DFT results

* monoclinic (P21/c) Hf0.5Zr0.5O2 with Dy on 12.5% of the cation sites and compensating vacancies on 3.12% of the O sites, stress-free, one quasi-random Hf14Zr14Dy4O62 cell: r2SCAN+rVV10 (remark: not checked against measurements) minimum pseudocubic lattice parameter 5.159 Å, intermediate pseudocubic lattice parameter 5.223 Å, longest pseudocubic lattice constant 5.311 Å
* gas-phase reaction ZrCp2(OEt)2 → ZrCp2(OEt) + OEt: a collision-limit estimate on r2SCAN-D4//PBE0-D3(BJ) (remark: not checked against measurements) upper-bound log10 k(p→∞) at 200 °C, with k in s⁻¹ -20.3, upper-bound log10 k(p→∞) at 300 °C, with k in s⁻¹ -13.1, upper-bound log10 k(p→∞) at 400 °C, with k in s⁻¹ -8.0
* reaction Ru(Me-amd)2* + O* → Ru(Me-amd)* + CH3NC(CH3)(O)NCH3* on Ru(10-15), Me-amd: N,N'-dimethylacetamidinate: harmonic transition-state theory on rev-vdW-DF2 (remark: this method missed its lab check on barriers; the saddle is only one stage's, and another may be higher; the barrier may be too low, as DFT didn't follow the whole path; the barrier may be far too high, as the path may not begin at the reactant's lowest pose; DFT didn't follow the whole path) log10 of the forward rate constant in s⁻¹ at 200 °C, per site at unit coverages -9.8, log10 of the forward rate constant in s⁻¹ at 300 °C, per site at unit coverages -5.9, log10 of the forward rate constant in s⁻¹ at 400 °C, per site at unit coverages -3.2, log10 of the reverse rate coefficient in s⁻¹ per surface site at 300 °C, for unit coverages of the reacting species 3.9
* the gas-phase dissociation Ni(CO)2(SMe2)⁺ → Ni(CO)(SMe2) + CO⁺: ωB97M-V//ωB97X-D3(BJ) (remark: not checked against measurements; the double hybrid and the other functionals disagree) dissociation energy at 0 K 8.97 eV
* gaseous PH2(SMe), name: (methanethiolato)phosphine: ωB97M-V//ωB97X-D3(BJ) (remark: not checked against measurements; the ion is at best metastable) adiabatic electron affinity -0.23 eV, vertical detachment energy of the anion 1.20 eV
* reaction Ni(acac)2* → Ni(acac)* + acac* on Ni/Si-terminated NiSi(111), acac: acetylacetonate: harmonic transition-state theory on r2SCAN+rVV10//rev-vdW-DF2 (remark: the same calculation in rev-vdW-DF2 missed its lab check on barriers; an adsorbed state has a lower form, perhaps behind a barrier; DFT didn't follow the whole path) log10 k_f(200 °C) in s⁻¹ 13.0, log10 k_f(300 °C) in s⁻¹ 13.1, log10 k_f(400 °C) in s⁻¹ 13.1
* α-quartz SiO2, F incorporated on the O sublattice (F_{O}), total magnetic moment 1 μB for q = 0 and 0 μB for q = -1, metastable configuration at q = -1: DD-r2SCAN (remark: one charge is never the lowest (negative U); such values missed their lab check) Franck–Condon relaxation energy in charge state 0 after a vertical transition from charge state -1 1.66 eV, Huang-Rhys parameter for charge state 0, from the relaxed geometry of charge state -1 39, ħΩ (charge 0, 0/-1 configuration coordinate) 37 meV, Franck–Condon relaxation energy in charge state -1 after a vertical transition from charge state 0 1.71 eV, Huang-Rhys parameter for charge state -1, from the relaxed geometry of charge state 0 37, ħΩ (charge -1, 0/-1 configuration coordinate) 41 meV
* Hf(NMe2)4 adsorbed on bare MgO(100), coverage 0.71 per nm², intact: r2SCAN+rVV10 min. d(N–Mg), adsorbate N to surface Mg 2.29 Å, min. d(Hf–O), adsorbate Hf to surface O 2.23 Å, largest change in Hf-N bond length on adsorption 0.115 Å, largest change in C-N bond length on adsorption 0.017 Å